Calculated properties

- silver copper gallium telluride AgCu$_{2}$GaTe$_{4}$ [I$\bar{4}$2m], -1% biaxial strain in the (001) plane: PBEsol DOS within ~0.2 eV of E$_{F}$ 0.592 states/eV per atom, E$_{strain}$ 0.823 meV per atom, average in-plane stress (σ$_{xx}$ + σ$_{yy}$)/2 (tensile > 0) -0.380 GPa
- zirconium tungsten titanium carbide ZrW$_{2}$TiC$_{4}$ [C2/m], +1.6% biaxial strain in the (001) plane: PBEsol DOS within ~0.2 eV of E$_{F}$ 0.333 states/eV per atom, E$_{strain}$ 10.29 meV per atom, average in-plane stress (σ$_{xx}$ + σ$_{yy}$)/2 (tensile > 0) 9.331 GPa